Calculated properties

We ran r2SCAN+rVV10 on the neutral point defect Ga_Sn in Mg₅GaSn [P4/mmm] (28-atom supercell, referenced to the pure elements) and found that its formation energy E_f is 0.2 eV.
We ran DFT (PBEsol) on ScBi₂Se₄Cl [C2/m] and found that its enthalpy of formation is -0.9 eV atom⁻¹.
We ran DFT (PBEsol) on V₅Ir [Cmmm] and found that its mean density of states in a window of roughly ±0.2 eV centred on E_F is 0.772 states/eV per atom.
When MgPbSSe [C2/m] is calculated with HSE06 hybrid DFT (remark: doubtful), the electron band mass is 0.30 m0.
When a (100)-oriented surface of Cu₂InAlTe₄ [I-4] (slab thickness = 6.1 Å) is calculated with PET-OMat-S (machine-learned potential), the surface energy σ is 0.4 J m-2.
We ran LAK on a (110)-oriented surface of B3 lithium chloride (slab thickness = 15.4 Å) and found that its CBM depth below vacuum is 1.5 eV.
When the point defect In_Cd (site 5 of 6) in MgCd₆Se₃Te₄ [R3m] (substituted fraction x = 1/18) is calculated with WC (remark: doubtful: the moment doesn't fit the electron count, so bands are partly filled on this k-mesh), the total spin moment m_s of the cell is 0.556 Bohr magnetons and the largest local magnetic moment (spin contribution) is 0.146 Bohr magnetons.
When Cs₂PbSnGeTe₄ [Cm] is calculated with SevenNet-l3i5 (machine-learned potential), the bulk elastic modulus is 16 GPa.